Computed values

crystal  space group  case  theory  remark  result
ordered Ta₀.₅Nb₀.₅C  #2  neutral tantalum monovacancy (site 2 of 2), 32-atom cell  DFT-r2SCAN  -  mean outward displacement of first-shell atoms from the defect site 0.054 Å; largest atomic shift in the host crystal 0.108 Å
ordered In₀.₃₇₅Al₀.₆₂₅P₀.₇₅Sb₀.₂₅  #8  neutral antimony monovacancy (next to 4 Al), 48-atom cell  DFT-r2SCAN  -  mean outward displacement of first-shell atoms from the defect site -0.578 Å; largest atomic shift in the host crystal 1.496 Å
ordered InTe₀.₁₂₅S₀.₃₇₅Se₀.₅  #6  neutral selenium monovacancy (site 3 of 4), 32-atom cell  r2SCAN+D3(BJ)  -  mean outward displacement of first-shell atoms from the defect site -0.122 Å; largest atomic shift in the host crystal 0.557 Å
MgSc2InN  P4/mmm  neutral Mg-on-Sc antisite, 30-atom cell  DFT-r2SCAN  -  mean outward displacement of first-shell atoms from the defect site 0.024 Å; largest atomic shift in the host crystal 0.040 Å
SrRh2Ga2  I4/mmm  neutral Sr vacancy, 25-atom cell  DFT-r2SCAN  -  mean outward displacement of first-shell atoms from the defect site -0.009 Å; largest atomic shift in the host crystal 0.046 Å
Li2MnSiO4  Pmn21  neutral O vacancy (site 1 of 3), 32-atom cell  DFT-HSE06  doubtful: a label or description may not fit the structure that was computed  mean outward displacement of first-shell atoms from the defect site -0.115 Å
CaAu₂  #74  neutral gold monovacancy, 24-atom cell  DFT-r2SCAN  -  mean outward displacement of first-shell atoms from the defect site -0.177 Å; largest atomic shift in the host crystal 1.420 Å
ordered ZnS₀.₅Se₀.₃₇₅Te₀.₁₂₅  #156  neutral sulfur monovacancy (site 3 of 4), 48-atom cell  DFT-HSE06  -  mean outward displacement of first-shell atoms from the defect site -0.039 Å; largest atomic shift in the host crystal 0.747 Å
ZrCuGa  F-43m  neutral Zr vacancy, 48-atom cell  DFT-r2SCAN  -  mean outward displacement of first-shell atoms from the defect site -0.956 Å; largest atomic shift in the host crystal 0.956 Å
ordered Cs₀.₅K₀.₅InI₂  #10  neutral cesium monovacancy, 32-atom cell  DFT-HSE06  -  mean outward displacement of first-shell atoms from the defect site -0.024 Å; largest atomic shift in the host crystal 0.376 Å
Fe₅Al₃B₂  #127  neutral aluminum monovacancy (15-fold site), 40-atom cell  DFT-r2SCAN  -  mean outward displacement of first-shell atoms from the defect site -0.033 Å; largest atomic shift in the host crystal 0.117 Å
ScCu₄ZnAl₂  #123  neutral copper on the scandium site, 32-atom cell  DFT-r2SCAN  -  mean outward displacement of first-shell atoms from the defect site -0.066 Å; largest atomic shift in the host crystal 0.102 Å
BeHg3Te4  P-43m  neutral Be vacancy, 32-atom cell  DFT-r2SCAN  -  mean outward displacement of first-shell atoms from the defect site -0.035 Å; largest atomic shift in the host crystal 0.128 Å
Hf₄FeIr₃  #139  neutral iron on the hafnium site, 32-atom cell  DFT-r2SCAN  -  mean outward displacement of first-shell atoms from the defect site -0.035 Å; largest atomic shift in the host crystal 0.145 Å
Sc₆P₂S₃O  #2  neutral scandium monovacancy (next to 3 P and 3 S), 36-atom cell  DFT-r2SCAN  -  mean outward displacement of first-shell atoms from the defect site -0.011 Å; largest atomic shift in the host crystal 0.129 Å